DFT results

a shorted capacitor of wurtzite Al0.67Sc0.33N (0001) between Pt(111) electrodes (8 cation planes thick, ordered alloy with zigzag chains of the rarer cation, fcc Pt strained to fit the film, abrupt single-domain model, polarized from bottom to top, with one N vacancy in the layer of cation plane 6 from the bottom, one per 55 Å², neutral cell, planes counted from the interface that the polarization points away from) was studied in r2SCAN+rVV10 (remark: not checked against measurements), where its layer-resolved out-of-plane cation–anion polar shift (cation layer 7) equals 0.58 Å and its layer-resolved out-of-plane cation–anion polar shift (cation layer 8) equals 0.63 Å.